AM05 gives WSi (space group Pm-3m) an electronic density of states near the Fermi level (within about 0.2 eV) of 1.074 states/eV per atom and an average vF of 4.611 10⁵ m/s.

DFT (PBE) predicts that cubic ReO3 (under 10 GPa) (remark: doubtful) has an electronic density of states near the Fermi level (within about 0.2 eV) of 0.208 states/eV per atom.

DFT (PBEsol) gives CuAl (space group P2/m) (at the lattice parameters of AgAl) an electronic density of states near the Fermi level (within about 0.2 eV) of 0.380 states/eV per atom.

r2SCAN meta-GGA gives delta-TiH2 (under 4.5 GPa) an electronic density of states near the Fermi level (within about 0.2 eV) of 0.539 states/eV per atom and an average vF of 2.006 10⁵ m/s.

optB88-vdW gives LaAgAl2 (space group P4/nmm) an electronic density of states near the Fermi level (within about 0.2 eV) of 0.450 states/eV per atom.

r2SCAN meta-GGA gives B2 CoAl (under biaxial strain of +2.25% in the (111) plane) an electronic density of states near the Fermi level (within about 0.2 eV) of 0.384 states/eV per atom, an average vF of 3.064 10⁵ m/s, an isotropically averaged Drude plasma energy of 3.683 eV, an intraband plasma frequency ωp (E ∥ ab) of 3.685 eV, an unscreened plasma frequency along c of 3.680 eV and an orientation-averaged ρλ product of 20.16 10⁻¹⁶ Ω m².

DFT (PBEsol) gives WMoN (space group I-4m2) (at the lattice parameters of TiMoN) an electronic density of states near the Fermi level (within about 0.2 eV) of 0.639 states/eV per atom, an isotropically averaged Drude plasma energy of 5.313 eV, an intraband plasma frequency ωp (E ∥ ab) of 5.641 eV, an unscreened plasma frequency along c of 4.589 eV, an orientation-averaged ρλ product of 8.071 10⁻¹⁶ Ω m² and a bulk resistivity × MFP, basal plane of 7.247 10⁻¹⁶ Ω m².

r2SCAN meta-GGA predicts that Ti4CN3 (space group P4/mmm) has an electronic density of states near the Fermi level (within about 0.2 eV) of 0.385 states/eV per atom, a modulus of rigidity (Hill average) of 208.3 GPa, a modulus of elasticity (Hill average) of 503.7 GPa, a single-crystal elastic constant C11 of 555.6 GPa, a single-crystal elastic constant C12 of 179.8 GPa and a single-crystal elastic constant C13 of 130.9 GPa.